First-principles data

crystal; space group; functional; remark; result
ordered Ba0.25Sr0.75O; Pm-3m, #221; MACE-MPA-0 (machine-learned potential); -; "highest phonon frequency at q = 0 for the cell used in the calculation 281.3 1/cm; BaO–SrO mixing energy (Fm-3m endmembers as reference) 40.98 meV atom⁻¹"
KGeI3; R3m, #160; PBEsol; -; highest phonon frequency at q = 0 for the cell used in the calculation 165.5 1/cm
Ga3In2AlN6; C2/m, #12; GFN1-xTB (tight binding); -; highest phonon frequency at q = 0 for the cell used in the calculation 397.5 1/cm
CdZnMg5Se7; Imm2, #44; PET-OMat-S (machine-learned potential); -; "highest phonon frequency at q = 0 for the cell used in the calculation 276.3 1/cm; Mg5Zn2Se7–Mg5Cd2Se7 mixing energy (Immm endmembers as reference) -0.314 meV atom⁻¹"
AgLiH4N2; Fdd2; PET-MAD-S 1.6 (machine-learned potential); doubtful: it relaxed to a cell whose proportions differ from the given one's by over 8%; highest phonon frequency at q = 0 for the cell used in the calculation 3493 1/cm
Zn2SO; P-4m2, #115; MACE-MPA-0 (machine-learned potential); -; "highest phonon frequency at q = 0 for the cell used in the calculation 389.0 1/cm; ZnO–ZnS mixing energy (F-43m endmembers as reference) 90.03 meV atom⁻¹"
ordered LiTa0.5Nb0.5O3; R3, #146; PBEsol; -; "highest phonon frequency at q = 0 for the cell used in the calculation 890.4 1/cm; LiNbO3–LiTaO3 mixing energy (R3c endmembers as reference) 1.799 meV atom⁻¹"
HfGeO4; Ima2; MACE-MPA-0+D3(BJ) (machine-learned potential); -; highest phonon frequency at q = 0 for the cell used in the calculation 932.4 1/cm
AlAgKF5; Pmmm, #47; PBEsol; -; highest phonon frequency at q = 0 for the cell used in the calculation 636.2 1/cm
HfZrTi6O16; Pmmm; MACE-MPA-0 (machine-learned potential); -; highest phonon frequency at q = 0 for the cell used in the calculation 762.2 1/cm
Bi3YSe4; Pm-3m, #221; MACE-MPA-0 (machine-learned potential); -; highest phonon frequency at q = 0 for the cell used in the calculation 104.8 1/cm
ordered HgSe0.25S0.75; P-43m, #215; Stillinger-Weber (force field); -; "highest phonon frequency at q = 0 for the cell used in the calculation 343.4 1/cm; HgS–HgSe mixing energy (F-43m endmembers as reference) 2.908 meV atom⁻¹"